Relaxed structures from a DFT study of a C dangling bond (backed by three Si) near the interface of SiO2 on the polar faces of 4H-SiC (model 3)

They can include metastable forms and reference structures, such as a clean host or a free molecule. Learned potentials proposed many of the starting structures, and made any amorphous part.

A reaction's end (C91H8O62Si119, charge +1, net moment 1 μB), relaxed in r2SCAN:
280
Lattice="11.0972 0 0 -0.4268 11.089 0 -0.2774 0.1456 26.3739" pbc="T T T"
H 8.761 1.444 0.24
C 7.897 0.803 0.537
C 7.132 3.77 0.641
C 4.12 4.505 0.597
C 3.273 7.491 0.584
C 5.518 9.668 0.646
C 4.997 1.54 0.687
C 1.163 5.235 0.732
C 6.317 6.722 0.738
C 0.071 0.04 0.758
C 1.961 2.192 0.756
C 9.303 5.97 0.775
C 0.34 8.174 0.782
C 8.53 8.987 0.793
C 2.424 10.409 0.822
C 10.142 3.013 0.905
Si 3.709 2.773 1.24
Si 6.677 2.068 1.293
Si 0.764 3.526 1.343
Si 8.832 4.26 1.31
Si 5.846 4.997 1.287
Si 2.874 5.751 1.266
Si 8.034 7.207 1.332
Si 5.015 7.952 1.284
Si 7.192 10.167 1.338
Si 4.191 10.893 1.274
Si 10.004 1.277 1.421
Si -0.101 6.459 1.362
Si 2.034 8.658 1.371
Si 10.239 9.43 1.414
Si 1.672 0.546 1.627
C 9.738 1.264 3.244
C 6.732 2.027 3.175
C 3.728 2.769 3.163
C 0.762 3.506 3.241
C 8.857 4.244 3.212
C 5.865 4.988 3.177
C 2.891 5.738 3.174
C -0.091 6.461 3.243
C 8.023 7.223 3.216
C 5.016 7.951 3.18
C 7.178 10.177 3.208
C 4.176 10.893 3.185
C 2.045 8.671 3.254
C 10.186 9.424 3.282
C 1.629 0.546 3.411
Si 6.306 0.303 3.838
Si 8.433 2.524 3.84
Si 5.442 3.267 3.818
Si 2.476 4.014 3.841
Si 7.575 5.487 3.836
Si 4.591 6.224 3.826
Si 6.728 8.437 3.837
Si 3.359 1.054 3.893
Si 0.349 1.803 3.936
Si 10.572 4.744 3.865
Si 1.617 6.949 3.873
Si 9.733 7.692 3.881
Si 3.749 9.173 3.858
Si 8.884 10.628 3.89
Si 0.778 9.886 3.952
C 6.31 0.297 5.729
C 8.443 2.514 5.728
C 5.451 3.26 5.712
C 2.472 4.005 5.736
C 7.584 5.48 5.727
C 4.595 6.222 5.721
C 6.729 8.434 5.729
C 3.747 9.177 5.75
C 3.339 1.049 5.772
C 0.331 1.791 5.796
C 10.578 4.742 5.753
C 1.618 6.954 5.761
C 9.727 7.696 5.766
C 0.768 9.904 5.818
C 8.875 10.645 5.767
Si 1.623 0.553 6.418
Si 9.718 1.286 6.391
Si 6.729 2.025 6.353
Si 3.751 2.777 6.377
Si 0.767 3.522 6.397
Si 8.869 4.248 6.362
Si 5.872 4.989 6.352
Si 2.896 5.727 6.382
Si -0.088 6.468 6.396
Si 8.014 7.205 6.37
Si 5.022 7.94 6.372
Si 2.05 8.671 6.416
Si 10.152 9.414 6.422
Si 7.16 10.15 6.377
Si 4.181 10.896 6.387
C 6.727 2.02 8.23
C 8.877 4.25 8.237
C 5.869 4.987 8.233
C 8.019 7.205 8.249
C 1.613 0.556 8.302
C 9.722 1.282 8.259
C 3.741 2.775 8.252
C 0.768 3.516 8.278
C 2.89 5.727 8.267
C -0.084 6.477 8.28
C 5.017 7.936 8.257
C 2.043 8.677 8.3
C 10.152 9.421 8.305
C 7.162 10.142 8.257
C 4.171 10.893 8.264
Si 7.161 3.755 8.841
Si 10.995 0.059 8.94
Si 8.013 0.784 8.87
Si 5.01 1.538 8.88
Si 2.048 2.285 8.928
Si 10.152 3.006 8.883
Si 4.159 4.492 8.896
Si 1.188 5.243 8.922
Si 9.305 5.982 8.888
Si 6.314 6.714 8.875
Si 3.314 7.441 8.93
Si 8.448 8.917 8.928
Si 5.451 9.658 8.892
Si 2.465 10.403 8.926
Si 0.337 8.197 8.954
C 8.006 0.771 10.738
C 7.164 3.756 10.701
C 6.321 6.716 10.75
C -0.11 0.067 10.845
C 4.998 1.537 10.759
C 2.049 2.291 10.831
C 10.152 2.995 10.758
C 4.15 4.492 10.786
C 1.18 5.245 10.817
C 9.321 5.985 10.769
C 3.303 7.435 10.836
C 8.458 8.907 10.837
C 5.446 9.651 10.773
C 2.459 10.408 10.815
C 0.34 8.212 10.87
Si 6.725 2.024 11.293
Si 8.882 4.248 11.319
Si 5.878 4.987 11.318
Si 1.61 0.562 11.449
Si 9.67 1.295 11.436
Si 0.743 3.518 11.421
Si 8.027 7.161 11.446
Si 5.027 7.921 11.401
Si 7.157 10.139 11.397
Si 4.175 10.893 11.401
Si 3.765 2.782 11.478
Si 2.876 5.705 11.485
Si -0.083 6.481 11.473
Si 2.054 8.7 11.502
Si 10.152 9.44 11.524
C 6.719 2.003 13.101
C 8.907 4.259 13.138
C 5.859 4.993 13.133
C 1.609 0.594 13.329
C 0.712 3.523 13.298
C 5.031 7.887 13.273
C 7.143 10.115 13.269
C 4.193 10.889 13.281
C 9.616 1.304 13.358
C 2.867 5.683 13.442
C -0.061 6.492 13.39
C 8.03 7.116 13.371
C 2.083 8.728 13.435
C 3.795 2.787 13.456
C 10.157 9.465 13.484
Si 6.326 0.338 13.78
Si 3.364 1.029 13.928
Si 0.242 1.8 13.851
Si 8.287 2.659 13.87
Si 5.651 3.306 13.902
Si 10.515 4.764 13.893
Si 7.539 5.271 13.892
Si 4.634 6.145 13.875
Si 6.742 8.357 13.856
Si 1.652 7.002 14.044
Si 9.718 7.689 14.026
Si 3.857 9.167 13.974
Si 8.781 10.666 14.007
Si 2.39 3.921 14.053
Si 0.808 9.999 14.076
C 7.168 3.735 15.119
O 6.446 0.556 15.396
O 0.094 1.871 15.463
O 10.205 4.826 15.52
O 4.85 5.943 15.486
H 9.705 7.657 15.509
O 6.702 8.255 15.481
O 3.424 0.846 15.55
O 4.224 9.15 15.606
O 8.459 10.678 15.64
O 2.05 3.644 15.685
O 1.77 7.202 15.68
O 1.01 10.249 15.721
H 7.174 3.73 16.204
Si 1.014 2.652 16.532
Si 5.545 8.749 16.505
Si 7.11 11.102 16.459
Si 2.396 0.171 16.602
Si 10.503 4.88 17.107
Si 4.699 6.05 17.083
Si 1.853 6.757 17.235
O 1.707 1.451 17.348
O 6.299 9.954 17.29
O 7.913 1.206 17.463
O 0 3.431 17.523
O 0.571 5.88 17.505
O 3.164 5.871 17.498
O 5.199 7.537 17.519
O 5.501 4.866 17.812
O 2.715 10.524 17.819
O 9.302 5.482 18.021
O 1.815 7.853 18.425
Si 7.593 1.665 18.954
O 7.02 3.172 19.014
Si 5.706 4.092 19.212
Si 9.608 6.255 19.44
O 10.488 7.635 19.43
Si 2.56 10.521 19.43
O 4.447 3.16 19.626
O 6.527 0.666 19.677
Si 0.888 8.213 19.716
O 8.984 1.615 19.786
O 1.133 9.823 19.841
O 3.81 9.604 19.928
O 8.159 6.656 20.016
O 3.043 0.926 20.072
O 10.405 5.151 20.344
O 5.963 5.192 20.368
O 5.852 7.846 20.51
Si 3.833 2.166 20.759
Si 6.753 6.536 20.789
Si 4.756 8.915 21.039
O 1.336 7.614 21.17
Si 6.264 0.579 21.283
Si 9.03 1.697 21.388
O 5.018 1.526 21.666
O 5.575 10.138 21.745
O 2.919 3.034 21.769
Si 10.343 4.485 21.812
O 9.378 3.192 21.852
O 10.111 0.67 22.007
O 7.588 1.21 21.986
O 2.774 5.687 22.1
O 3.794 8.118 22.061
Si 2.445 7.264 22.293
O 0.677 4.116 22.44
O 7.095 6.391 22.375
Si 2.277 4.238 22.621
O 9.651 5.581 22.762
O 8.762 9.602 23.236
Si 8.258 5.994 23.411
Si 9.47 11.048 23.426
O 1.98 7.58 23.861
O -0.176 11.056 24.136
O 2.682 4.181 24.214
O 8.646 7.258 24.325
O 8.919 0.767 24.434
Si 8.07 8.731 24.411
O 7.789 4.894 24.476
O 6.46 8.657 24.52
O 5.784 11.111 24.55
O 7.067 2.445 24.579
O 5.264 4.165 24.589
O 3.922 9.094 24.678
O 4.058 6.408 24.755
Si 7.431 0.97 25.009
Si 3.132 7.717 25.041
Si 3.892 4.826 25.096
Si 6.742 3.896 25.154
Si 5.339 9.665 25.156
Si 0.833 0.414 25.555
O 1.361 1.983 25.712
O 8.581 9.424 25.776
O 1.745 10.559 25.776
H 4.721 1.676 25.962
H 0.832 5.364 26.008
H 6.059 6.864 26.017
H 9.059 6.134 26.06
H 0.056 8.335 26.058

A reaction's end (C91H8O62Si119, charge +1, net moment 1 μB), relaxed in r2SCAN:
280
Lattice="11.0972 0 0 -0.4268 11.089 0 -0.2774 0.1456 26.3739" pbc="T T T"
C 1.251 5.107 0.539
C 4.129 4.498 0.593
C 3.272 7.496 0.568
C 0.038 0.05 0.734
C 8.021 0.783 0.655
C 5.023 1.527 0.684
C 1.957 2.18 0.748
C 7.125 3.763 0.662
C 6.307 6.707 0.747
C 5.504 9.648 0.661
C 9.284 5.962 0.777
C 0.337 8.169 0.776
C 8.507 8.981 0.808
C 2.41 10.412 0.827
C 10.099 2.999 0.871
Si 3.718 2.752 1.232
Si 2.909 5.766 1.243
Si 9.751 1.235 1.263
Si 6.732 2.023 1.299
Si 0.701 3.45 1.339
Si 8.816 4.237 1.317
Si 5.85 4.979 1.298
Si 8.003 7.216 1.344
Si 5.014 7.95 1.29
Si 4.187 10.886 1.272
Si -0.229 6.562 1.426
Si 2.04 8.665 1.37
Si 10.216 9.46 1.405
Si 7.165 10.184 1.359
Si 1.622 0.537 1.614
C 2.873 5.73 3.147
C 9.723 1.267 3.199
C 6.722 2.019 3.187
C 3.72 2.76 3.155
C 0.746 3.504 3.221
C 8.842 4.239 3.214
C 5.854 4.979 3.184
C -0.091 6.444 3.238
C 8.01 7.216 3.223
C 5.004 7.941 3.185
C 2.035 8.666 3.249
C 7.16 10.16 3.23
C 4.165 10.888 3.187
C 10.175 9.422 3.275
C 1.61 0.541 3.4
Si 6.296 0.297 3.845
Si 8.43 2.503 3.836
Si 5.435 3.253 3.817
Si 2.462 3.999 3.823
Si 7.563 5.476 3.843
Si 4.581 6.216 3.823
Si 6.714 8.435 3.849
Si 3.342 1.046 3.883
Si 0.306 1.784 3.904
Si 10.552 4.718 3.864
Si 1.623 6.949 3.869
Si 9.707 7.706 3.885
Si 3.742 9.171 3.858
Si 0.765 9.887 3.946
Si 8.869 10.646 3.876
C 6.297 0.291 5.734
C 8.433 2.509 5.729
C 5.439 3.253 5.712
C 2.459 3.999 5.722
C 10.568 4.737 5.746
C 7.572 5.473 5.73
C 4.58 6.214 5.716
C 6.717 8.425 5.737
C 3.736 9.171 5.748
C 3.326 1.043 5.764
C 0.317 1.786 5.778
C 1.607 6.947 5.752
C 9.719 7.689 5.762
C 0.758 9.898 5.812
C 8.865 10.642 5.761
Si 1.609 0.551 6.408
Si 9.709 1.281 6.386
Si 6.719 2.019 6.353
Si 3.739 2.77 6.37
Si 0.756 3.511 6.387
Si 8.857 4.239 6.361
Si 5.859 4.98 6.351
Si 2.885 5.718 6.377
Si -0.097 6.46 6.393
Si 8.001 7.197 6.373
Si 5.009 7.933 6.373
Si 2.039 8.668 6.412
Si 10.142 9.414 6.417
Si 7.151 10.146 6.375
Si 4.169 10.892 6.385
C 6.717 2.015 8.23
C 3.73 2.77 8.247
C 8.868 4.245 8.236
C 5.859 4.983 8.232
C 8.011 7.2 8.25
C 1.602 0.551 8.295
C 9.713 1.276 8.257
C 0.758 3.511 8.27
C 2.879 5.721 8.262
C -0.093 6.471 8.275
C 5.006 7.929 8.256
C 2.032 8.67 8.296
C 10.142 9.415 8.301
C 7.153 10.137 8.257
C 4.159 10.888 8.262
Si 7.151 3.75 8.84
Si 10.986 0.054 8.936
Si 8.004 0.779 8.868
Si 5 1.533 8.876
Si 2.038 2.28 8.924
Si 10.143 3 8.88
Si 4.149 4.486 8.893
Si 1.178 5.235 8.918
Si 9.296 5.976 8.887
Si 6.304 6.709 8.873
Si 3.304 7.435 8.927
Si 8.439 8.912 8.927
Si 5.441 9.654 8.89
Si 2.455 10.399 8.922
Si 0.327 8.192 8.952
C 7.998 0.767 10.737
C 7.156 3.752 10.7
C 6.313 6.712 10.748
C 10.978 0.062 10.843
C 4.989 1.532 10.757
C 2.04 2.286 10.828
C 10.144 2.99 10.755
C 4.141 4.487 10.782
C 1.171 5.239 10.814
C 9.313 5.981 10.768
C 3.294 7.431 10.833
C 8.45 8.902 10.836
C 5.438 9.647 10.771
C 2.45 10.404 10.812
C 0.332 8.207 10.867
Si 6.717 2.019 11.291
Si 8.875 4.244 11.318
Si 5.87 4.983 11.315
Si 1.601 0.557 11.447
Si 9.662 1.29 11.435
Si 0.734 3.514 11.42
Si 8.019 7.157 11.445
Si 5.018 7.916 11.399
Si 7.149 10.136 11.396
Si 4.166 10.889 11.398
Si 3.756 2.777 11.475
Si 2.867 5.7 11.483
Si -0.091 6.476 11.472
Si 2.045 8.695 11.5
Si 10.145 9.435 11.524
C 6.711 1.999 13.099
C 8.9 4.256 13.138
C 5.852 4.988 13.13
C 1.602 0.59 13.328
C 0.704 3.52 13.298
C 5.023 7.883 13.271
C 7.135 10.111 13.268
C 4.186 10.885 13.279
C 9.609 1.301 13.358
C 2.861 5.678 13.44
C -0.067 6.488 13.389
C 8.023 7.112 13.37
C 2.076 8.724 13.432
C 3.787 2.783 13.452
C 10.15 9.462 13.485
Si 6.318 0.335 13.78
Si 3.357 1.026 13.925
Si 0.235 1.797 13.852
Si 8.279 2.655 13.868
Si 5.643 3.302 13.899
Si 10.508 4.761 13.895
Si 7.532 5.267 13.891
Si 4.628 6.141 13.873
Si 6.735 8.354 13.855
Si 2.384 3.916 14.05
Si 1.647 6.998 14.042
Si 9.711 7.685 14.026
Si 3.85 9.163 13.972
Si 8.773 10.662 14.008
Si 0.803 9.995 14.078
C 7.159 3.73 15.117
O 6.439 0.556 15.395
O 3.421 0.848 15.548
O 0.088 1.869 15.464
O 10.201 4.825 15.524
O 4.848 5.939 15.484
H 9.697 7.652 15.509
O 6.695 8.254 15.48
O 4.217 9.148 15.604
O 8.45 10.678 15.641
O 2.046 3.64 15.682
O 1.774 7.199 15.677
O 1.013 10.245 15.722
H 7.165 3.724 16.203
Si 1.011 2.649 16.532
Si 5.538 8.748 16.505
Si 7.101 11.103 16.461
Si 2.399 0.169 16.604
Si 10.505 4.882 17.11
Si 4.701 6.045 17.082
Si 1.86 6.754 17.232
O 1.704 1.448 17.347
O 6.29 9.953 17.29
O 7.903 1.205 17.467
O 0.002 3.433 17.524
O 0.574 5.884 17.503
O 3.166 5.86 17.496
O 5.194 7.535 17.517
O 5.509 4.866 17.812
O 2.728 10.533 17.82
O 9.313 5.485 18.035
O 1.833 7.855 18.418
Si 7.602 1.668 18.962
O 7.036 3.179 19.02
Si 5.724 4.102 19.216
Si 9.63 6.266 19.448
O 10.51 7.646 19.43
Si 2.587 10.53 19.432
O 4.466 3.174 19.642
O 6.537 0.676 19.697
Si 0.913 8.218 19.714
O 9 1.614 19.781
O 1.164 9.827 19.846
O 3.841 9.615 19.926
O 8.185 6.672 20.031
O 3.072 0.933 20.078
O 5.983 5.213 20.362
O 10.431 5.171 20.359
O 5.886 7.869 20.518
Si 3.857 2.174 20.772
Si 6.776 6.551 20.795
Si 4.785 8.934 21.045
O 1.363 7.611 21.164
Si 6.289 0.597 21.307
Si 9.058 1.693 21.385
O 5.04 1.544 21.686
O 2.933 3.037 21.78
O 9.419 3.187 21.842
Si 10.363 4.492 21.82
O 5.589 10.156 21.768
O 10.138 0.661 21.995
O 7.617 1.225 21.994
O 2.812 5.692 22.098
O 3.821 8.127 22.057
Si 2.476 7.269 22.283
O 7.109 6.394 22.383
O 0.7 4.144 22.457
Si 2.301 4.25 22.622
O 9.657 5.567 22.783
O 8.749 9.632 23.251
Si 8.266 6 23.425
Si 9.506 11.057 23.427
O 2.018 7.583 23.856
O -0.121 11.017 24.104
O 2.704 4.206 24.222
O 8.678 7.275 24.321
Si 8.066 8.739 24.413
O 9.042 0.818 24.468
O 7.785 4.923 24.508
O 6.459 8.619 24.526
O 5.292 4.132 24.591
O 7.154 2.432 24.652
O 3.96 9.125 24.675
O 5.961 11.11 24.654
O 4.103 6.417 24.758
Si 3.179 7.739 25.023
Si 3.94 4.832 25.089
Si 7.6 0.992 25.171
Si 6.772 3.879 25.178
Si 5.389 9.681 25.175
Si 0.82 0.398 25.546
O 1.358 1.976 25.703
O 8.555 9.428 25.789
O 1.741 10.552 25.779
H 4.753 1.656 25.959
H 1.339 4.755 25.988
H 6.057 6.856 26.026
H 9.03 6.156 26.063
H 0.033 8.329 26.053
H 0.317 5.882 26.275

A reaction's end (C91H8O62Si119, charge +1, net moment 1 μB), relaxed in r2SCAN:
280
Lattice="11.0972 0 0 -0.4268 11.089 0 -0.2774 0.1456 26.3739" pbc="T T T"
C 4.123 4.492 0.589
C 3.271 7.485 0.578
C 0.034 0.051 0.732
C 8.029 0.782 0.656
C 5.027 1.525 0.683
C 1.954 2.181 0.733
C 7.122 3.765 0.668
C 1.169 5.216 0.718
C 9.351 6.02 0.664
C 6.297 6.697 0.74
C 5.506 9.643 0.662
C 0.342 8.182 0.775
C 8.51 8.96 0.809
C 2.414 10.416 0.827
C 10.114 3.023 0.88
Si 3.713 2.749 1.224
Si 9.765 1.243 1.262
Si 6.729 2.009 1.305
Si 0.744 3.499 1.324
Si 5.826 4.976 1.302
Si 2.878 5.74 1.256
Si 4.999 7.946 1.291
Si 4.187 10.884 1.274
Si 8.782 4.175 1.361
Si -0.039 6.468 1.358
Si 7.964 7.215 1.353
Si 2.039 8.667 1.37
Si 10.23 9.446 1.4
Si 7.167 10.178 1.36
Si 1.622 0.544 1.609
C 9.726 1.273 3.197
C 6.726 2.021 3.188
C 3.72 2.759 3.152
C 0.75 3.501 3.222
C 8.846 4.262 3.214
C 5.852 4.979 3.186
C 2.884 5.73 3.165
C -0.098 6.459 3.226
C 8.016 7.206 3.212
C 5.008 7.94 3.186
C 7.164 10.161 3.228
C 4.168 10.888 3.187
C 2.039 8.667 3.252
C 10.176 9.425 3.271
C 1.612 0.543 3.397
Si 6.298 0.295 3.846
Si 8.434 2.5 3.836
Si 5.431 3.252 3.818
Si 2.464 4.001 3.827
Si 7.554 5.482 3.849
Si 4.578 6.217 3.831
Si 6.715 8.436 3.844
Si 3.342 1.047 3.881
Si 0.312 1.791 3.903
Si 10.576 4.739 3.858
Si 1.616 6.947 3.867
Si 9.729 7.699 3.872
Si 3.742 9.171 3.859
Si 0.768 9.888 3.942
Si 8.876 10.646 3.873
C 6.301 0.293 5.734
C 8.437 2.515 5.725
C 5.441 3.255 5.712
C 2.462 3.999 5.726
C 10.571 4.74 5.743
C 7.574 5.476 5.731
C 4.584 6.216 5.722
C 6.722 8.425 5.732
C 3.74 9.172 5.749
C 3.328 1.044 5.764
C 0.32 1.788 5.778
C 1.609 6.949 5.754
C 9.718 7.692 5.756
C 0.76 9.9 5.81
C 8.868 10.646 5.758
Si 1.611 0.552 6.407
Si 9.714 1.284 6.384
Si 6.721 2.021 6.351
Si 3.74 2.771 6.371
Si 0.758 3.513 6.386
Si 8.863 4.244 6.36
Si 5.86 4.982 6.354
Si 2.886 5.72 6.377
Si -0.096 6.465 6.39
Si 8.007 7.201 6.372
Si 5.013 7.935 6.373
Si 2.041 8.669 6.411
Si 10.144 9.414 6.413
Si 7.155 10.148 6.373
Si 4.171 10.893 6.385
C 6.721 2.018 8.228
C 3.733 2.771 8.248
C 8.871 4.247 8.234
C 5.861 4.984 8.233
C 8.013 7.202 8.249
C 1.604 0.553 8.295
C 9.715 1.279 8.255
C 0.761 3.513 8.27
C 2.882 5.723 8.263
C -0.091 6.474 8.275
C 5.01 7.932 8.256
C 2.035 8.673 8.295
C 10.144 9.417 8.299
C 7.156 10.138 8.255
C 4.162 10.89 8.261
Si 7.155 3.752 8.84
Si 10.988 0.056 8.934
Si 8.007 0.781 8.866
Si 5.003 1.535 8.876
Si 2.04 2.282 8.923
Si 10.146 3.002 8.879
Si 4.151 4.488 8.893
Si 1.18 5.238 8.917
Si 9.299 5.978 8.886
Si 6.307 6.711 8.873
Si 3.306 7.437 8.927
Si 8.443 8.914 8.925
Si 5.444 9.656 8.889
Si 2.457 10.401 8.921
Si 0.329 8.195 8.95
C 8.001 0.769 10.735
C 7.159 3.754 10.7
C 6.315 6.714 10.748
C 10.981 0.064 10.841
C 4.992 1.534 10.756
C 2.042 2.288 10.828
C 10.146 2.992 10.755
C 4.144 4.489 10.783
C 1.174 5.241 10.814
C 9.315 5.983 10.768
C 3.297 7.432 10.833
C 8.453 8.904 10.835
C 5.441 9.649 10.77
C 2.453 10.406 10.812
C 0.334 8.209 10.867
Si 6.72 2.021 11.29
Si 8.877 4.246 11.318
Si 5.872 4.985 11.315
Si 1.604 0.559 11.446
Si 9.664 1.292 11.433
Si 0.737 3.516 11.42
Si 8.021 7.159 11.444
Si 5.021 7.918 11.399
Si 7.152 10.137 11.395
Si 4.169 10.891 11.398
Si 3.758 2.779 11.475
Si 2.87 5.702 11.482
Si -0.089 6.478 11.471
Si 2.048 8.697 11.499
Si 10.147 9.437 11.522
C 6.714 2.001 13.098
C 8.903 4.258 13.138
C 5.854 4.99 13.13
C 1.604 0.592 13.327
C 0.706 3.522 13.298
C 5.026 7.885 13.27
C 7.138 10.113 13.267
C 4.188 10.887 13.279
C 9.611 1.302 13.357
C 2.863 5.68 13.44
C -0.065 6.49 13.389
C 8.025 7.114 13.37
C 2.079 8.725 13.433
C 3.79 2.785 13.453
C 10.153 9.463 13.483
Si 6.321 0.337 13.78
Si 3.359 1.028 13.925
Si 0.237 1.798 13.851
Si 8.282 2.657 13.868
Si 5.646 3.304 13.899
Si 10.51 4.763 13.896
Si 7.534 5.269 13.89
Si 4.63 6.143 13.872
Si 6.737 8.356 13.854
Si 1.648 6.999 14.042
Si 9.713 7.687 14.025
Si 3.852 9.165 13.971
Si 8.776 10.664 14.006
Si 2.386 3.918 14.05
Si 0.805 9.996 14.076
C 7.162 3.732 15.117
O 6.444 0.558 15.395
O 3.423 0.848 15.547
O 0.09 1.868 15.463
O 10.203 4.829 15.526
O 4.851 5.944 15.484
H 9.7 7.655 15.507
O 6.697 8.256 15.48
O 4.22 9.15 15.603
O 8.455 10.678 15.64
O 2.047 3.64 15.683
O 1.771 7.198 15.679
O 1.014 10.245 15.721
H 7.168 3.725 16.202
Si 1.013 2.648 16.532
Si 5.541 8.751 16.504
Si 7.107 11.104 16.46
Si 2.4 0.169 16.602
Si 10.506 4.881 17.112
Si 4.704 6.05 17.081
Si 1.86 6.753 17.233
O 1.706 1.447 17.347
O 6.294 9.955 17.29
O 7.913 1.203 17.468
O 0.002 3.43 17.524
O 0.577 5.88 17.509
O 3.17 5.863 17.496
O 5.197 7.539 17.518
O 5.514 4.872 17.811
O 2.73 10.527 17.816
O 9.315 5.483 18.041
O 1.831 7.852 18.421
Si 7.607 1.669 18.961
O 7.039 3.179 19.015
Si 5.726 4.099 19.21
O 10.507 7.644 19.433
Si 2.591 10.522 19.428
Si 9.63 6.263 19.454
O 4.468 3.167 19.627
O 6.543 0.675 19.695
Si 0.911 8.216 19.716
O 9.002 1.622 19.787
O 1.165 9.825 19.845
O 3.844 9.605 19.923
O 8.186 6.663 20.046
O 3.078 0.926 20.072
O 5.982 5.203 20.366
O 10.43 5.17 20.369
O 5.889 7.86 20.542
Si 3.857 2.172 20.76
Si 6.774 6.537 20.805
Si 4.782 8.93 21.05
O 1.357 7.613 21.169
Si 6.288 0.596 21.305
Si 9.055 1.698 21.391
O 5.041 1.547 21.68
O 2.931 3.04 21.758
Si 10.368 4.489 21.828
O 5.586 10.156 21.767
O 9.409 3.193 21.854
O 10.136 0.666 22
O 7.615 1.224 21.996
O 2.803 5.693 22.099
O 3.814 8.129 22.062
Si 2.468 7.27 22.291
O 7.109 6.361 22.397
O 0.702 4.131 22.456
Si 2.305 4.244 22.619
O 9.67 5.568 22.799
O 8.744 9.628 23.244
Si 8.274 5.987 23.433
Si 9.506 11.054 23.427
O 2.008 7.587 23.859
O -0.125 11.003 24.106
O 2.722 4.182 24.206
O 8.658 7.274 24.335
Si 8.047 8.748 24.402
O 9.034 0.808 24.467
O 7.825 4.916 24.548
O 6.444 8.622 24.512
O 5.306 4.165 24.594
O 7.149 2.432 24.656
O 3.948 9.121 24.681
O 5.954 11.109 24.658
O 4.087 6.416 24.758
Si 3.163 7.735 25.035
Si 3.926 4.83 25.09
Si 7.595 0.989 25.172
Si 6.771 3.878 25.181
Si 5.375 9.681 25.176
Si 0.822 0.392 25.545
O 1.357 1.968 25.69
O 8.546 9.406 25.789
O 1.745 10.55 25.78
H 4.756 1.65 25.958
H 0.849 5.36 25.993
H 6.036 6.849 26.019
H 8.998 6.802 26.118
H 0.079 8.344 26.051
H 9.117 5.38 26.243
